Ga$_{3}$B$_{2}$P$_{3}$Sb$_{2}$ (R3m), (11$\bar{2}$0) surface, 7.5-Å-thick slab by hybrid DFT (HSE06) -> calculated energy band gap 1.23 eV
Ra2YMoO6 (Fm-3m), (110) surface, 8.9 Å film by HISS -> calculated energy band gap 0.00 eV
Ba$_{2}$HgPSb (P2$_{1}$/m) by hybrid DFT (HSE06) -> calculated energy band gap 0.77 eV
Ti$_{2}$CoGe (Pmc2$_{1}$) by DFT (r2SCAN) -> calculated energy band gap 0.00 eV
V4Cr3 (Cm), (010) surface, 4.3 Å film by DFT (r2SCAN) -> calculated energy band gap 0.00 eV
Mn$_{3}$B$_{2}$ (P4/mbm) by HISS -> calculated energy band gap 0.00 eV
Cs$_{3}$Au$_{2}$Br (P4/mmm), (110) surface, 8.9-Å-thick slab by vdW-DF2 -> calculated energy band gap 2.05 eV
Ba2CdZnO2S2 (P3m1), (11-20) surface, 8.2 Å film by PBEsol+D3(BJ) -> calculated energy band gap 2.41 eV
In$_{6}$P$_{5}$As (C2) by HISS -> calculated energy band gap 1.56 eV
LiAgAl$_{2}$Se$_{4}$ (I$\bar{4}$) by DFT-LDA -> calculated energy band gap 1.89 eV
Ba$_{3}$Sr$_{3}$Ca (P6$_{3}$/m), (0001) surface, 6.9-Å-thick slab by DFT (r2SCAN) -> calculated energy band gap 0.00 eV
SrIn$_{2}$Bi (Pmmn), (100) surface, 7.3-Å-thick slab by hybrid DFT (HSE06) -> calculated energy band gap 0.00 eV
Ti$_{3}$W (Cmcm) by r²SCAN+SOC -> calculated energy band gap 0.00 eV
Cs2UO4 (I4/mmm), (100) surface, 4.4 Å film by HSEsol -> calculated energy band gap 3.70 eV
RbMgAgTe$_{2}$ (I$\bar{4}$m2), (100) surface, 9.0-Å-thick slab by HISS+SOC (remark: doubtful: the cells may differ in a second way, such as a distortion that only some of them made, so their differences needn't come from the stated change) -> calculated energy band gap 2.35 eV
Ca$_{2}$Ag$_{2}$Al$_{5}$Ga (Amm2) by v2-sregTM -> calculated energy band gap 0.00 eV